Task: estimate the r2SCAN+U result for triclinic Co$_{4}$MgO$_{28}$P$_{8}$ (space group No. 1).
Answer: mean atomic volume 12.2 A^3/atom

Q: What does r2SCAN+U give for CuCr2O6 (space group P-1)?
A: The principal EFG component V$_{zz}$ at the Cu site is -11.8 ×10²¹ V/m², the η of the EFG at Cu is 0.65, the magnitude of C$_{Q}$(Cu) is 63.0 MHz, the Cu NQR frequency ν$_{NQR}$ (highest line) is 33.6 MHz, the principal EFG component V$_{zz}$ at the Cr site is -6.24 ×10²¹ V/m² and the η of the EFG at Cr is 0.95.

Task: estimate the r2SCAN+U result for monoclinic Bi$_{3}$FeO$_{7}$ (space group No. 4).
Answer: C$_{11}$ 164 GPa, C$_{12}$ 85.0 GPa, C$_{13}$ 73.8 GPa, C$_{22}$ 173 GPa, C$_{23}$ 65.8 GPa and C$_{33}$ 140 GPa

Task: estimate the r2SCAN result for triclinic O$_{7}$P$_{2}$Te (space group No. 2).
Answer: C$_{45}$ -3.6 GPa, C$_{46}$ -10.6 GPa and C$_{56}$ -6.1 GPa

Task: estimate the r2SCAN result for orthorhombic IrMgPdZn (space group No. 47).
Answer: principal EFG component V$_{zz}$ at the Mg site 1.27 ×10²¹ V/m², η of the EFG at Mg 0.44, magnitude of C$_{Q}$(Mg) 6.13 MHz, Mg NQR frequency ν$_{NQR}$ (highest line) 1.77 MHz, principal EFG component V$_{zz}$ at the Pd site -4.57 ×10²¹ V/m² and η of the EFG at Pd 0.59

Q: What does r2SCAN+rVV10 give for tetragonal PbSr$_{4}$Te$_{5}$ (space group No. 139)?
A: The modulus of rigidity is 23.1 GPa, the E is 57.6 GPa, the Poisson ratio (ν) is 0.25, the mass density is 5.44 g cm⁻³, the incompressibility K is 38.0 GPa and the A$_{U}$ is 1.4.

Q: What does r2SCAN give for monoclinic B$_{2}$Na$_{2}$Se$_{7}$ (space group No. 15)?
A: The bulk modulus B is 21 GPa.

Q: What does r2SCAN give for monoclinic Al$_{2}$CaMg$_{3}$ (space group No. 12)?
A: The imaginary dielectric function ε$_{2}$ (interband only) at 3 eV is 9.1 and the imaginary dielectric function ε$_{2}$ (interband only) at 5 eV is 2.4.